Simulation summary

Task: estimate the SCAN+rVV10 result for the (100) surface of Sr2Pd4As3 (space group I-4m2) (4.3 Å film) (remark: doubtful).
Answer: density of states N(E) averaged over approximately EF ± 0.2 eV 0.676 states/eV per atom

Task: estimate the r²SCAN+SOC result for the (1 1 0) tetragonal VW2GeSi5 surface (space group I4mm) (9.0 Å thick).
Answer: density of states N(E) averaged over approximately EF ± 0.2 eV 0.568 states/eV per atom

Task: estimate the r2SCAN meta-GGA result for the (0 0 1) orthorhombic HfNb2Sb surface (space group Cmcm) (5.3 Å thick).
Answer: density of states N(E) averaged over approximately EF ± 0.2 eV 0.926 states/eV per atom

Task: estimate the DFT-LDA result for a sheet of TaMo3Se8 (space group Pm) (2 layers).
Answer: density of states N(E) averaged over approximately EF ± 0.2 eV 0.355 states/eV per atom

Q: What does r²SCAN+SOC give for the (101) surface of CuSn4 (space group P4/nbm) (8.6 Å film) (remark: doubtful)?
A: The density of states N(E) averaged over approximately EF ± 0.2 eV is 0.352 states/eV per atom.

Task: estimate the DFT (PBEsol) result for the (110) surface of Sc5SnBi4 (space group I4/m) (13.2 Å film).
Answer: density of states N(E) averaged over approximately EF ± 0.2 eV 0.421 states/eV per atom

Q: What does DFT-LDA give for the (1 1 0) monoclinic SrCaAg surface (space group C2/m) (12.1 Å thick)?
A: The density of states N(E) averaged over approximately EF ± 0.2 eV is 0.679 states/eV per atom.

Q: What does DFT-LDA give for the (1 0 1) tetragonal RhPdBi4 surface (space group P4/mmm) (3.9 Å thick) (remark: doubtful: the k-mesh, or the interpolation on it, may be too coarse)?
A: The density of states N(E) averaged over approximately EF ± 0.2 eV is 0.528 states/eV per atom.

Q: What does r²SCAN+SOC give for the (1 0 0) orthorhombic TiPSe surface (space group Immm) (10.0 Å thick)?
A: The density of states N(E) averaged over approximately EF ± 0.2 eV is 0.320 states/eV per atom.

Task: estimate the DFT (PBEsol) result for the (1 1 1) cubic Ba2Sr6Au surface (space group Fm-3m) (21.1 Å thick) (remark: doubtful).
Answer: density of states N(E) averaged over approximately EF ± 0.2 eV 1.311 states/eV per atom

Q: What does r2SCAN meta-GGA give for monoclinic Mn2Fe3Co2 (space group C2/m)?
A: The density of states N(E) averaged over approximately EF ± 0.2 eV is 0.494 states/eV per atom, the electron spin polarization in an energy window around EF is -42.10 % and the largest local spin magnetic moment μ_spin is 3.517 Bohr magnetons.

Task: estimate the BEEF-vdW result for hexagonal Sc3ZnGa3Ge2 (space group P-62m).
Answer: density of states N(E) averaged over approximately EF ± 0.2 eV 0.470 states/eV per atom